Computed values

Formula, Symmetry, Case, Theory, Calculated maximum bandgap in the neighbourhood of the Fermi energy [eV], Calculated energy gap between occupied and unoccupied states [eV], experimental value
RbKAgP, Amm2, -, DD-RSH-CAM, 2.221, 2.221, -
2H-WS2, P63/mmc, "neutral Ar interstitial, 24-atom cell", B3LYP, 1.689, 1.689, "undoped WS2 (P63/mmc): band gap 1.4 eV (bulk, indirect)"